Q: What does r²SCAN on HSE06 geometries give for F on O's site in monoclinic HfO2 [P21/c] (charge 0, spin 1/2, on the O site with 3 Hf at a mean 2.08 Å, about C1 symmetry, nucleus: Hf with 7 O at 2.06 to 2.28 Å, 3.27 Å from the atom with the most spin)?
A: The net spin within the atom's Voronoi cell is 0.082 electrons.

Q: What does r²SCAN on HSE06 geometries give for a Sn_Si-Va_O pair in alpha-quartz silica [P3221, #154] (charge +1, spin 1/2, about C1 symmetry, nucleus: Si with 4 O at 1.60 to 1.62 Å, 3.31 Å from the atom with the most spin) (remark: this charge is never the stable one)?
A: The net spin within the atom's Voronoi cell is 0.007 electrons.

Task: estimate the PBEsol on HSE06 geometries result for a Va_O-Va_O pair in zircon-type hafnium silicate (charge -3, spin 1/2, about C1 symmetry, nucleus: Hf with 6 O at 2.11 to 2.68 Å and 1 Hf at 3.06 Å, 3.06 Å from the atom with the most spin).
Answer: net spin within the atom's Voronoi cell 0.197 electrons

Task: estimate the HSE06 result for the point defect Cu_Si in zinc blende Si0.5Ge0.5 [F-43m, #216] (an ordered alloy, charge -2, spin 1/2, about Cs symmetry, nucleus: Si with 4 Ge at 2.39 to 2.41 Å, 5.96 Å from the atom with the most spin).
Answer: net spin within the atom's Voronoi cell 0.012 electrons, s-orbital spin population in the atom's PAW sphere 0.001 electrons and site-projected net spin of p character (PAW sphere) 0.006 electrons